Computed values

Within DFT (PBEsol), CaZn [P4/mmm] is found to have a formation energy of -0.19 eV/atom. Within r2SCAN+rVV10, Pt2 S2 Se1 Sn1 [C2/m, No. 12] is found to have a density of states within about 0.4 eV of the Fermi level of 0.236 states/eV per atom.